DFT results

Crystal; Space group; System; Functional; Remark; ω_max(Γ) [cm⁻¹]
orthorhombic Ga3NP2; C222, orthorhombic; -; r²SCAN; without LO-TO splitting; 522
Sr3PdAs4; Immm; -; PBEsol; without LO-TO splitting; 241
MgTiF6; R-3; -; r²SCAN; without LO-TO splitting; 678
orthorhombic Ge3C; Imm2, orthorhombic; -; r²SCAN; without LO-TO splitting; 568
cubic ScMnCuPt; F-43m, cubic; -; PBEsol; without LO-TO splitting; 248
tetragonal VAgGa; P4/nmm, tetragonal; -; PET-MAD-S 1.6 (machine-learned potential); without LO-TO splitting; 310
orthorhombic Sr2Cu2Al; Immm, orthorhombic; -; HSE12s; without LO-TO splitting; 270
tetragonal BaAl2Te4; I422, tetragonal; -; r²SCAN; without LO-TO splitting; 353
cubic antiperovskite Sr3PbO; -; (110) biaxial strain, ε = +2%; PBEsol; without LO-TO splitting; 234
rhombohedral Sn3N4; R-3m, rhombohedral; -; PET-OMAD-S (machine-learned potential); without LO-TO splitting; 645
orthorhombic LaYO3; -; P = 6 GPa; r2SCAN+D3(BJ)-ATM; without LO-TO splitting; 644
tetragonal Li2ZnSiTe4; I-42m, tetragonal; -; optB88-vdW; without LO-TO splitting; 372
Ba2Ir2AgRhB4; C222; -; PBEsol; without LO-TO splitting; 648
orthorhombic Ag3Sn; -; -0.75% [010] uniaxial strain; HSE06; without LO-TO splitting; 156
monoclinic ScSb2Se2S2Br; C2/m, monoclinic; +1% [010] uniaxial strain; r2SCAN+D3(BJ); without LO-TO splitting; 293
PdMgSn; F-43m; -; HSE06; without LO-TO splitting; 226